[PBE] YScN₂ in P3m1, trigonal, at 3 GPa: lattice constant a = 3.841 Å, c-axis length = 4.783 Å, density = 4.397 g/cm^3, average nearest-neighbor distance = 2.181 Å, ⟨d⟩ from the Y site to its 4 NNs = 2.253 Å
[LDA] eta2-CuAl, started as C2/m: lattice constant a = 11.82 Å, lattice parameter b = 4.017 Å, c-axis length = 6.767 Å, density = 5.703 g/cm^3, average nearest-neighbor distance = 2.418 Å, conventional unit cell angle β = 124.9 deg [lab value: density = 5.31 g/cm³ (η)]
[PBEsol] ZnCdSSe in R3m, rhombohedral, +1% biaxial strain in the (0001) plane: lattice constant a = 4.056 Å, c-axis length = 19.98 Å, density = 5.055 g/cm^3, average nearest-neighbor distance = 2.448 Å, distance from zinc to the closest atom in its first coordination shell = 2.426 Å, longest Zn bond length in the first coordination shell = 2.432 Å
[r²SCAN] rock-salt VC: lattice constant a = 4.148 Å, density = 5.858 g/cm^3, average nearest-neighbor distance = 2.074 Å, distance from carbon to the closest atom in its first coordination shell = 2.074 Å, longest C bond length in the first coordination shell = 2.074 Å [lab value: a = 4.168 Å (NaCl type, stoichiometric composition), density = 5.649 g/cm³ (cubic)]
[PBE] AlScY₂N₄ in I4/mmm, tetragonal: lattice constant a = 4.698 Å, c-axis length = 9.240 Å, density = 4.980 g/cm^3, average nearest-neighbor distance = 2.279 Å
[PBE+U] MnTlPO₄ in P2₁/c, monoclinic: lattice constant a = 9.700 Å, lattice parameter b = 5.842 Å, c-axis length = 8.108 Å, conventional unit cell angle β = 104.7 deg
[PBE+D3(BJ)] ZrPtSe4 in P-3m1, -0.8% biaxial strain in the (0001) plane: lattice constant a = 3.699 Å, c-axis length = 11.14 Å, density = 7.570 g/cm^3, average nearest-neighbor distance = 2.596 Å, distance from platinum to the closest atom in its first coordination shell = 2.509 Å, longest Pt bond length in the first coordination shell = 2.509 Å
[PBE] CuSeS in Pca2₁, orthorhombic: lattice constant a = 6.006 Å, lattice parameter b = 6.017 Å, c-axis length = 6.010 Å, density = 5.339 g/cm^3, average nearest-neighbor distance = 2.288 Å, distance from selenium to the closest atom in its first coordination shell = 2.211 Å
[PBE] FePr₃GeSi in Pnma, orthorhombic: lattice constant a = 12.00 Å, lattice parameter b = 4.288 Å, c-axis length = 11.66 Å
[r²SCAN] Al₂In₃As₅ in R3m, rhombohedral, +2% biaxial strain in the (0001) plane: lattice constant a = 4.278 Å, c-axis length = 50.98 Å, density = 4.766 g/cm^3, average nearest-neighbor distance = 2.556 Å, distance from arsenic to the closest atom in its first coordination shell = 2.449 Å, longest As bond length in the first coordination shell = 2.655 Å
[PBEsol] AlIn₃P₄ in R3m, rhombohedral: lattice constant a = 4.084 Å, c-axis length = 40.04 Å, density = 4.267 g/cm^3, average nearest-neighbor distance = 2.472 Å, distance from phosphorus to the closest atom in its first coordination shell = 2.358 Å, longest P bond length in the first coordination shell = 2.556 Å
[r²SCAN] VNbO₅ in Pmn2₁, orthorhombic: lattice constant a = 3.701 Å, lattice parameter b = 4.005 Å, c-axis length = 12.35 Å, density = 4.062 g/cm^3, average nearest-neighbor distance = 1.767 Å, distance from niobium to the closest atom in its first coordination shell = 1.773 Å